r²SCAN+rVV10 gives Ba4Be3SiO6N2 (C2) a shear elastic modulus of 38 GPa and a modulus of elasticity in tension of 101 GPa. r2SCAN predicts that ErOF (R-3m) has a shear elastic modulus of 76 GPa and a modulus of elasticity in tension of 196 GPa. r2SCAN gives Sc$_6$Ni$_{15}$Si$_7$ (R-3m) a shear elastic modulus of 87 GPa and a modulus of elasticity in tension of 223 GPa. r2SCAN predicts that Ta$_2$FeOsAl$_2$ (P2$_1$/m) has a shear elastic modulus of 110 GPa and a modulus of elasticity in tension of 282 GPa. r2SCAN gives RbSc21Se30 (C2/m) a shear elastic modulus of 16 GPa and a modulus of elasticity in tension of 41 GPa. r2SCAN predicts that Mg$_2$Hf (P-3m1) has a shear elastic modulus of 33 GPa and a modulus of elasticity in tension of 84 GPa. r²SCAN+rVV10 gives half-Heusler NbRuSb (F-43m) a shear elastic modulus of 74 GPa and a modulus of elasticity in tension of 197 GPa. r2SCAN predicts that IrOsSbTeSeS (Pc) has a shear elastic modulus of 99 GPa and a modulus of elasticity in tension of 244 GPa. r2SCAN gives Au$_4$Al$_3$ (I4/mmm) a shear elastic modulus of 18 GPa and a modulus of elasticity in tension of 52 GPa. r²SCAN+rVV10 gives CsSbSe$_3$ (Immm) a shear elastic modulus of 6 GPa and a modulus of elasticity in tension of 16 GPa. r2SCAN predicts that RbBa$_7$Lu$_4$Bi$_4$O$_{24}$ (P-43m) has a shear elastic modulus of 76 GPa and a modulus of elasticity in tension of 188 GPa. As measured, TlCl (Pm-3m) has a shear modulus of 9.24 GPa (CsCl type, 300 K, Hill average from single-crystal constants, ultrasonic pulse) and a Young's modulus of 25 GPa. r²SCAN+rVV10 gives TlCl (Pm-3m) a shear elastic modulus of 13 GPa and a modulus of elasticity in tension of 35 GPa. r2SCAN predicts that Ti$_{18}$Al$_5$Sn$_7$N$_9$ (P1) has a shear elastic modulus of 98 GPa and a modulus of elasticity in tension of 241 GPa. r²SCAN+U+rVV10 predicts that MgMo$_3$F$_{20}$ (P-1) has a shear elastic modulus of 11 GPa and a modulus of elasticity in tension of 28 GPa. Experiment gives BAs (cubic, F-43m) a shear modulus of 128 GPa and a Young's modulus of 388 GPa (single crystal). r2SCAN gives BAs (P4$_2$/mnm) a shear elastic modulus of 107 GPa and a modulus of elasticity in tension of 252 GPa. r²SCAN+U predicts that Na2CuV2O8 (P21) has a shear elastic modulus of 18 GPa and a modulus of elasticity in tension of 46 GPa. LDA predicts that Pd$_3$Pt$_3$BeSb$_2$ (P-62m) has a shear elastic modulus of 52 GPa and a modulus of elasticity in tension of 144 GPa. r²SCAN+rVV10 predicts that BiSb$_3$O$_6$ (P4$_3$32) has a shear elastic modulus of 20 GPa and a modulus of elasticity in tension of 49 GPa. r²SCAN+U predicts that Al3MoO6 (R3) has a shear elastic modulus of 123 GPa and a modulus of elasticity in tension of 314 GPa. r2SCAN predicts that Cu$_2$W$_4$O$_{13}$ (Cc) has a shear elastic modulus of 33 GPa and a modulus of elasticity in tension of 83 GPa. r²SCAN+rVV10 gives Y$_2$Mn$_3$Te$_3$O$_{18}$ (R32) a shear elastic modulus of 62 GPa and a modulus of elasticity in tension of 160 GPa. r2SCAN predicts that Zr$_2$RuPd$_2$Bi$_2$ (I4/mmm) has a shear elastic modulus of 18 GPa and a modulus of elasticity in tension of 49 GPa. r²SCAN+U predicts that Ni$_{15}$InAlSi$_7$O$_{32}$ (Cm) has a shear elastic modulus of 100 GPa and a modulus of elasticity in tension of 259 GPa. r2SCAN gives YHfBe$_2$Si$_2$ (P-3m1) a shear elastic modulus of 106 GPa and a modulus of elasticity in tension of 247 GPa. As measured, As2Se3 (amorphous) has a shear modulus of 7 GPa and a Young's modulus of 18.5 GPa. r²SCAN+D4 gives As$_2$Se$_3$ (P2$_1$2$_1$2) a shear elastic modulus of 8 GPa and a modulus of elasticity in tension of 20 GPa. r2SCAN gives CsSc$_4$Ir$_{12}$Zn$_2$Ge$_2$ (I4/mmm) a shear elastic modulus of 61 GPa and a modulus of elasticity in tension of 152 GPa. r2SCAN predicts that Hf2AlC (Cmcm) has a shear elastic modulus of 113 GPa and a modulus of elasticity in tension of 273 GPa. r2SCAN predicts that KErS$_2$ (R-3m) has a shear elastic modulus of 32 GPa and a modulus of elasticity in tension of 80 GPa. r²SCAN+rVV10 predicts that CsRbSn$_2$I$_6$ (Pmn2$_1$) has a shear elastic modulus of 6 GPa and a modulus of elasticity in tension of 16 GPa. r2SCAN gives Li$_3$CuGa$_2$Al$_2$Ge$_8$N$_{16}$ (P1) a shear elastic modulus of 104 GPa and a modulus of elasticity in tension of 258 GPa. r2SCAN gives triclinic YBiSc2(BO3)4 (P1, triclinic) a shear elastic modulus of 44 GPa and a modulus of elasticity in tension of 116 GPa. r²SCAN+rVV10 gives Ba$_4$SnAs$_4$ (P4$_2$/nmc) a shear elastic modulus of 19 GPa and a modulus of elasticity in tension of 50 GPa.